First-principles data

At the r2SCAN-D4//ωB97X-D3(BJ) level, the capture of a free electron by vapor-phase Ta(OH)4 with dissociation to Ta(OH)3⁻ + OH (remark: not checked against measurements) shows a thermodynamic threshold energy at 0 K of 4.57 eV.
According to rev-vdW-DF2//r2SCAN+rVV10, atomic F adsorbed on amorphous HfO2 with 6.7 F per nm² (coverage of 0.84 nm⁻²) (remark: not checked against measurements; one small patch, and a learned potential made the glass; the surface is metastable, as it has a lower form) has an adsorption energy, negative when adsorption is favourable of -3.02 eV and an adsorption energy with respect to 1/2 F2(g) of -1.84 eV.
According to r2SCAN+rVV10//rev-vdW-DF2, CH3CH2I adsorbed on Ir(111) precovered with 1.9 hfac per nm² (1.61 nm² cell, hfac: hexafluoroacetylacetonate) (remark: the same calculation in rev-vdW-DF2 missed its lab check on clean surfaces) has a surface binding energy of the adsorbate, E_b (negative if bound) of -1.59 eV.
At the r2SCAN + transition-state theory with a kT/h prefactor level, oxygen vacancy near the a-Al2O3/a-InGaZnO4 interface (1.4 Å into the amorphous Al2O3 from interface 2, total charge +1, reaction: H in the O vacancy → the vacancy + H on a nearby anion) (remark: one path at one site in one model; the products have a lower arrangement; not checked against measurements) shows a decadic logarithm of the ZPVE-corrected rate constant of the reverse reaction in s⁻¹ at 125 °C of 0.9 and a decadic logarithm of the ZPVE-corrected rate constant of the reverse reaction in s⁻¹ at 400 °C of 6.0.
At the r2SCAN-D4/SMD//B3LYP-D4 level, Ge-Si bond oxidation in an aqueous medium with H2O2 as the oxidizing agent (SiGe represented by a Ge(OH)3-SiH3 cluster) (extra explicit H2O: 3, etchant: 1 mol/L, reaction type: multistep oxidation) (remark: this method missed its lab check; the change with temperature is unreliable; ωB97M-V's barriers for Ge and SiGe are far above those from measured etch rates) shows a log10 of the pseudo-first-order Eyring rate constant per bond in s⁻¹ at 80 °C and 1 mol/L etchant of 2.3.
At the DFT-r2SCAN level, an In atom inserted into amorphous SiBCN containing 8% H (charge state +3, averaged over the lowest-energy site in each cell) (remark: this method missed its lab check; the glass is a bond-switching model; the guest binds to a flaw of the glass in some cells) shows a shortest interatomic distance from In of 2.40 Å.
According to optB88-vdW//r2SCAN+rVV10, the reaction Ru(tmm)(CO)3 → Ru(tmm)(CO)2* + CO* (Ru(tmm)(CO)3 = tricarbonyl(trimethylenemethane)ruthenium) at a full inhibitor layer of acetylacetone (enol) (bound by Hacac → C5H7O2* + ½ H2; 2.5 per nm²), less one molecule per cell, on bare ruthenium(0001) (in-plane cell area 1.57 nm²) (remark: not checked against measurements; the top may be a constrained point on the way into the layer) has a transition-state energy referenced to the reactants at infinite separation of 0.04 eV and a ΔE‡ shift of the TS level by the inhibitor (inhibited − uninhibited, best site on each) of 3.19 eV.
According to LAK on r2SCAN geometries, a Ga atom (neighbours O at 1.86, 1.87, 1.88 and 1.90 Å; nearest metal Ga at 2.90 Å; 2.06 Å from the defect) at an O vacancy (charge +1; the missing O was bonded to 3 Ga; nearest metals Ga at 1.9 Å, Ga at 2.1 Å, Ga at 2.2 Å, Zn at 2.9 Å and Ga at 3.0 Å) in a-Ga-Zn-O (cation ratio Ga:Zn = 5:1) (remark: a learned potential made the glass; it may ionize in a larger cell; this form is never the stable one in HSE06) has a s-projected atomic spin population (PAW sphere) of 0.010 electrons, an atomic p spin population (PAW sphere) of 0.007 electrons and a d contribution to the atomic spin moment inside the PAW sphere of 0.005 electrons.
At the optB88-vdW//rev-vdW-DF2 level, CH3CCH3(ads) → CH3CCH2(ads) + H(ads) on Si-terminated tetragonal WSi2(112) (remark: the same calculation in rev-vdW-DF2 missed its lab check) shows a transition-state energy relative to the adsorbed reactant of 0.82 eV.
According to r2SCAN-D4//ωB97X-D3(BJ), dissociative electron attachment to gas-phase WClBr2 yielding Br⁻ and WClBr (remark: not checked against measurements; a ground state's spin is unsure) has a thermodynamic threshold energy at 0 K of 0.57 eV.
According to scalar-relativistic r2SCAN, an isolated neutral Be–B atom pair (lowest electronic state found, relative to the separated-atom limit) (remark: not checked against measurements) has an interaction energy ΔE_int at 0.6 Å of 46.83 eV, an interaction energy ΔE_int at 0.7 Å of 31.67 eV, an interaction energy ΔE_int at 0.8 Å of 22.15 eV, an interaction energy ΔE_int at 0.9 Å of 15.37 eV, an interaction energy ΔE_int at 1 Å of 10.35 eV and an interaction energy ΔE_int at 1.1 Å of 6.307 eV.
According to r2SCAN+rVV10, a shorted MIM capacitor with a wurtzite Al0.67Sc0.33N(0001) dielectric and Pt(111) electrodes (8 cation planes thick, ordered alloy with zigzag chains of the rarer cation, fcc Pt strained to fit the film, abrupt single-domain model, with 1/3 H added for each outermost cation at its top interface, polarized away from the top interface, planes counted from the interface that the polarization points away from) (remark: not checked against measurements) has an out-of-plane polar displacement of cations relative to anions in cation layer 1 of 0.41 Å, an out-of-plane polar displacement of cations relative to anions in cation layer 2 of 0.51 Å, an out-of-plane polar displacement of cations relative to anions in cation layer 3 of 0.52 Å, an out-of-plane polar displacement of cations relative to anions in cation layer 4 of 0.51 Å, an out-of-plane polar displacement of cations relative to anions in cation layer 5 of 0.51 Å and an out-of-plane polar displacement of cations relative to anions in cation layer 6 of 0.51 Å.
According to DD-r2SCAN, Ag on Ga's site in InGaZnO4 (P2/m) (with its cations ordered, net spin 1 μB at charge -1 and 0 μB at charge -2) (remark: such barriers missed their lab check, and real ones can be far lower) has an E_b,n (classical, CC diagram, q = -1 before capture) of 0.03 eV, a Marcus barrier for electron capture in charge state -1 of 0.03 eV, a hole capture barrier E_b (classical, CCD, initial charge state q = -2) of 1.06 eV and an E_b (Marcus), hole capture, q = -2 of 0.79 eV.
According to LAK + Boltzmann transport with a constant relaxation time, Mg3Ir (P63cm) (r2SCAN structure) (remark: the same calculation in r2SCAN missed its lab check on Hall coefficients for a constant mean free path; the mean Hall coefficient's sign depends on the scattering that is assumed) has an initial slope dρ_H/dB of the ordinary Hall resistivity for B ∥ a at 295 K (negative if electron-like) of 0.406 ×10⁻¹⁰ m³/C, a low-field ordinary R_H (295 K, H ∥ c) of 3.93 ×10⁻¹⁰ m³/C and a direction-averaged ordinary low-field Hall coefficient R_H at 295 K (negative for electrons) of 1.58 ×10⁻¹⁰ m³/C.
According to transition-state theory on HSE06-D3(BJ)//r2SCAN+rVV10, the reaction Ru(tmm)(CO)3 → Ru(tmm)(CO)2* + CO (Ru(tmm)(CO)3 = tricarbonyl(trimethylenemethane)ruthenium) at a full inhibitor layer of 1,3-dimethylimidazol-2-ylidene (bound by IMe + H* → C5H9N2*; 0.7 per nm²) on a-SiO2 with a surface OH coverage of 4.1 per nm² (cell footprint 1.45 nm², gas pressure set to 10 Pa) (remark: not checked against measurements; from a constrained structure, not a true saddle; one patch of a glass that a learned potential made; the slab has a lower form; with estimated vibrations) has a log10 of the net rate per site in s⁻¹ at 150 °C, ignoring competing reactions of -14.1, a log10 of the net rate per site in s⁻¹ at 250 °C, ignoring competing reactions of -11.8 and a log10 of the net rate per site in s⁻¹ at 350 °C, ignoring competing reactions of -10.1.
According to optB88-vdW//r2SCAN+rVV10, the reaction [C4H9S]* + Hf(NMe2)4 → NMe2* + [C4H9S]Hf(NMe2)3 (Hf(NMe2)4 = tetrakis(dimethylamido)hafnium) at a full inhibitor layer of butanethiol (bound by BuSH + OH* → C4H9S* + H2O; 3.0 per nm²), less one molecule per cell, on hydroxylated m-ZrO2(-111) with 4.5 × 10¹⁴ bridging OH/cm² (in-plane cell area 1.33 nm²) (remark: not checked against measurements) has a ΔE_rxn (separated reactants → separated products) of 0.82 eV.